compound; method; barrier height for electrons going from In₀.₁₈₇₅Al₀.₆₈₇₅Ga₀.₁₂₅As to In₀.₃₇₅Ga₀.₆₂₅As [eV]; barrier height for holes going from In₀.₁₈₇₅Al₀.₆₈₇₅Ga₀.₁₂₅As to In₀.₃₇₅Ga₀.₆₂₅As [eV]; calculated band gap of In₀.₁₈₇₅Al₀.₆₈₇₅Ga₀.₁₂₅As [eV]; calculated band gap of In₀.₃₇₅Ga₀.₆₂₅As [eV]
In0.1875Al0.6875Ga0.125As/In0.375Ga0.625As on InP(001); HSE06 + spin-orbit coupling; -0.776; -0.325; 1.70; 0.602